Compound; Symmetry; Case; Method; Remark; Result
the aqueous cleavage of the Si-O bond of Si(OSiH3)2F-OSiH3 (a cluster model of SiO2) by water; -; 3 further explicit waters, in pure water, associative path; DLPNO-CCSD(T)/CBS//B3LYP-D4 plus ωB97M-V/SMD solvation; this method missed its lab check; Gibbs free energy of the fourth intermediate (adduct) relative to the separated reactants at 25 °C 63.5 kJ mol⁻¹
amorphous gallium zinc oxide with an atomic Ga:Zn ratio of 5:1; -; "O atom (neighbours Ga at 1.89 Å (which has 4 O), Ga at 1.90 Å (4 O), Ga at 2.02 Å (5 O), Ga at 2.05 Å (5 O); 3.69 Å from the defect) at an O vacancy (charge +2; the missing O was bonded to 3 Ga; nearest metals Ga at 1.8 Å, Ga at 1.9 Å, Ga at 2.6 Å, Ga at 3.2 Å and Ga at 3.3 Å), 1 eV broadening, energy scale calibrated to ZnO's measured peak"; r²SCAN with a full core hole; "not checked against measurements; a learned potential made the glass; includes a lasting rearrangement of the glass"; "O K-edge absorption cross section at the 1st of 3 peaks 1.45 Mb; O K-edge XAS peak cross-section (peak 2 of 3) 0.97 Mb; O K-edge NEXAFS cross section at the 3rd of 3 maxima 0.64 Mb"
zinc-blende GaP; F-43m; Si on Ga's site next to Si on Ga's site, charge +1, spin 1/2, about C2v symmetry, nucleus: P with 4 Ga at 2.34 to 2.36 Å, 5.9 Å from the atom with the most spin, mean of 2 alike; hybrid DFT (HSE06); -; "N↑ − N↓ in the atom's Voronoi cell 0.021 electrons; s-orbital spin population in the atom's PAW sphere 0.004 electrons; Np↑ − Np↓ in the atom's PAW sphere 0.005 electrons; Nd↑ − Nd↓ in the atom's PAW sphere 0.002 electrons"
the reaction SiH3Cl* → SiH3* + Cl* on Si-terminated NbSi2(10-12) precovered with 7.8 CH3 per nm²; -; 1.53 nm² cell; harmonic transition-state theory on r²SCAN+rVV10//rev-vdW-DF2; "the same calculation in rev-vdW-DF2 missed its lab check on clean surfaces' barriers; the surface itself rearranges; the layer rearranges into a higher form than its reference, and a lower one may exist; the barrier may be too high, as the path starts above the reactants' lowest state; may include a further rebuilding of the surface; the barrier may be too low, as DFT didn't follow the whole path"; "base-10 logarithm of the forward reaction rate constant in s⁻¹ at 200 °C 2.9; base-10 logarithm of the forward reaction rate constant in s⁻¹ at 300 °C 4.6; base-10 logarithm of the forward reaction rate constant in s⁻¹ at 400 °C 5.8; log10 kb (s⁻¹ per site, unit coverages) at 300 °C 1.7"